Computed values

Calculations on hydrogen interstitial (H_i) in a-Ga-Sn-Zn-O with Ga:Sn:Zn = 1:2:4 (site mean) with HSE06 (remark: a learned potential made the glass; not checked against measurements; leaves out levels buried in the valence band, so may be too shallow) yield an occupied KS defect state energy referenced to the conduction-band minimum in the -1 charge state, as OH beside two trapped electrons of -1.21 eV.

Calculations on O vacancy in amorphous In–Sb–O with a cation ratio In:Sb of 5:1 (site mean) with HSE06 (remark: a learned potential made the glass; probably too shallow; leaves out levels buried in the valence band, so may be too shallow; some of its traps are shallow in r2SCAN, and may ionise in a larger cell) yield a filled Kohn-Sham defect level relative to the conduction band minimum, charge 0 of -0.94 eV.

With r²SCAN, we obtain for O vacancy in amorphous In–Sn–O with a cation ratio In:Sn of 5:1 (site mean) (remark: a learned potential made the glass; probably too shallow; leaves out levels buried in the valence band, so may be too shallow; some of its traps are shallow in r2SCAN, and may ionise in a larger cell) a filled Kohn-Sham defect level relative to the conduction band minimum, charge 0 of -0.21 eV.

With HSE06, we obtain for H_O in a-InMgO (In:Mg = 5:1) (site mean) (remark: a learned potential made the glass; not checked against measurements; only 6 of 12 sites gave a value; leaves out levels buried in the valence band, so may be too shallow; some of its traps are shallow in r2SCAN, and may ionise in a larger cell) a filled Kohn-Sham defect level relative to the conduction band minimum, charge -1 of -0.57 eV.

With r²SCAN, we obtain for O vacancy in amorphous In–W–O with a cation ratio In:W of 14:1 (site mean) (remark: a learned potential made the glass; probably too shallow; leaves out levels buried in the valence band, so may be too shallow; some of its traps are shallow in r2SCAN, and may ionise in a larger cell) a filled Kohn-Sham defect level relative to the conduction band minimum, charge 0 of -0.41 eV.

With r²SCAN, we obtain for an H atom trapped in an O vacancy in amorphous In-Ga-Sn-Zn oxide (In:Ga:Sn:Zn = 2:1:1:2) (site mean) (remark: a learned potential made the glass; not checked against measurements; leaves out levels buried in the valence band, so may be too shallow; some of its traps are shallow in r2SCAN, and may ionise in a larger cell) a filled Kohn-Sham defect level relative to the conduction band minimum, charge -1 of -0.19 eV.

With r²SCAN, we obtain for H_O in a-InSiO (In:Si = 14:1) (site mean) (remark: a learned potential made the glass; not checked against measurements; leaves out levels buried in the valence band, so may be too shallow; some of its traps are shallow in r2SCAN, and may ionise in a larger cell) a filled Kohn-Sham defect level relative to the conduction band minimum, charge -1 of -0.01 eV.

With DD-PBE0, we obtain for hydrogen interstitial (H_i) in a-Al-Sn-Zn-O with Al:Sn:Zn = 1:2:4 (site mean) (remark: a learned potential made the glass; not checked against measurements; leaves out levels buried in the valence band, so may be too shallow; some of its traps are shallow in r2SCAN, and may ionise in a larger cell) an occupied KS defect state energy referenced to the conduction-band minimum in the -1 charge state, as OH beside two trapped electrons of -2.28 eV.